Computed values

At the harmonic transition-state theory on r²SCAN+rVV10//rev-vdW-DF2 level, *BOH → *OH + *B over Mo(321) (remark: the same calculation in rev-vdW-DF2 missed its lab check on barriers) shows a log10 of the rate constant of the forward reaction in s⁻¹ at 200 °C of 6.5, a log10 of the rate constant of the forward reaction in s⁻¹ at 300 °C of 7.6, a log10 of the rate constant of the forward reaction in s⁻¹ at 400 °C of 8.4 and a common logarithm of the rate constant of the back reaction in s⁻¹ per site, at 300 °C and unit coverages of 3.5. According to harmonic transition-state theory on rev-vdW-DF2, the reaction Ru(EtCp)2* → Ru(EtCp)* + (EtCp)* on Ru(0001) (remark: this method missed its lab check on barriers; the path may rise further; only an estimate, as no saddle converged) has a log10 of the rate constant of the forward reaction in s⁻¹ at 200 °C of -3.3, a log10 of the rate constant of the forward reaction in s⁻¹ at 300 °C of -0.4, a log10 of the rate constant of the forward reaction in s⁻¹ at 400 °C of 1.7, a common logarithm of the rate constant of the back reaction in s⁻¹ per site, at 300 °C and unit coverages of -21.1 and a log10 of the fraction of gas-phase collisions with the surface that lead to reaction at 300 °C of -5.2.